a-InGaZnO4 (low density, 5.53 g/cc), Zn atom (bonded to 4 O at 1.94 to 2.16 Å), quenched structure 4, no defects by HSE06 on r²SCAN geometries (remark: such values missed their lab check; a learned potential made the glass) -> C_Q (e²qQ/h) of ⁶⁷Zn -23.2 MHz